DFT results

When Li2Pd3Cu2 (P-3m1) is calculated with r2SCAN meta-GGA, the ρ_ph(300 K) along the most conductive axis is 3.05 micro-ohm cm, the ρ_max/ρ_min over crystal directions is 5.26, the r2SCAN electron-phonon resistivity at 77 K in the Ziman approximation is 0.64 micro-ohm cm, the temperature coefficient of resistivity (TCR) due to electron-phonon scattering at room temperature, calculated with r2SCAN is 0.367 % per K, the τ_Drude (300 K, r2SCAN) is 30.2 fs and the Drude plasma frequency calculated with r2SCAN is 6.23 eV.